formula & case & theory & remark & activation barrier from the adsorbed reactant [eV] \\
\hline
Ru(CO)$_{4}$* fragmentation step giving Ru(CO)$_{3}$* + CO* on an Ru(0001) slab & - & r2SCAN+rVV10//rev-vdW-DF2 & the same calculation in rev-vdW-DF2 missed its lab check; a ligand is bound by another atom than usual; it probably has a faster way to split; an earlier saddle may be higher & 0.36 \\
reaction MoHCp(CO)3* → MoHCp(CO)2* + CO* on Mo(110) precovered with 9.1 NH per nm² & 1.75 nm² cell & r2SCAN+rVV10//rev-vdW-DF2 & the same calculation in rev-vdW-DF2 missed its lab check on clean surfaces' barriers; an adsorbed state may be short-lived; it may split as it lands; the layer has a lower arrangement that the search missed & 0.31 \\